Relaxed structures from a DFT study of the recoil ejection of H from the surface of InP(100)-(2×2), ending in P dimers with one H each

They can include metastable forms, forms that only their symmetry keeps from distorting, and reference structures, such as a clean host or a free molecule. Many lattices were held, and may come from another functional. Learned potentials proposed many of the starting structures, and made any amorphous part.

A slab (8 H, 32 In and 40 P atoms), relaxed in r2SCAN with the first 36 atoms held:
80
Lattice="11.7716 0 0 0 11.7716 0 0 0 27.9" pbc="T T F"
H 9.888 3.954 2
H 4.827 4.875 2
H 4.002 9.84 2
H 10.713 10.761 2
P 0.841 0.858 2.992
P 7.988 2.084 2.992
P 6.727 6.744 2.992
P 2.102 7.97 2.992
P 9.548 3.659 3.342
P 5.167 5.169 3.342
P 3.662 9.545 3.342
P 11.052 11.055 3.342
In 8.865 0.208 4.516
In 11.735 2.735 4.516
In 6.096 2.969 4.502
In 8.619 5.86 4.502
In 2.979 6.093 4.516
In 5.849 8.621 4.516
In 0.21 8.854 4.502
In 2.733 11.746 4.502
P 4.414 1.472 5.81
P 10.3 7.357 5.81
P 1.472 4.414 5.851
P 7.357 10.3 5.851
P 7.357 4.414 6.14
P 1.472 10.3 6.14
P 10.3 1.472 6.177
P 4.414 7.357 6.177
In 0 0 7.48
In 5.886 0 7.48
In 2.943 2.943 7.48
In 8.829 2.943 7.48
In 0 5.886 7.48
In 5.886 5.886 7.48
In 2.943 8.829 7.48
In 8.829 8.829 7.48
P 4.47 4.342 8.946
P 10.245 4.486 8.946
P 10.356 10.228 8.946
P 4.359 10.372 8.946
P 1.543 1.416 8.957
P 7.285 1.527 8.957
P 7.429 7.301 8.957
P 1.4 7.412 8.957
In 0.007 2.962 10.243
In 2.936 5.866 10.243
In 5.892 8.847 10.242
In 8.822 11.753 10.242
In 2.969 0.004 10.593
In 5.86 2.938 10.593
In 8.856 5.89 10.592
In 11.746 8.824 10.593
P 10.299 1.472 11.609
P 4.414 7.357 11.61
P 1.472 4.414 11.658
P 7.357 10.3 11.656
P 7.358 4.414 12.137
P 1.472 10.299 12.138
P 4.414 1.471 12.186
P 10.301 7.357 12.187
In 11.7 0.254 13.337
In 8.9 2.689 13.34
In 5.815 6.139 13.339
In 3.014 8.573 13.341
In 2.688 3.01 13.379
In 0.256 5.818 13.378
In 8.573 8.897 13.377
In 6.141 11.703 13.376
P 11.051 3.653 14.529
P 3.666 5.173 14.53
P 5.164 9.539 14.529
P 9.55 11.061 14.527
P 7.998 0.85 14.886
P 0.83 2.09 14.887
P 2.114 6.735 14.889
P 6.716 7.977 14.887
H 10.703 3.967 15.86
H 4.015 4.857 15.86
H 4.816 9.854 15.86
H 9.896 10.745 15.858
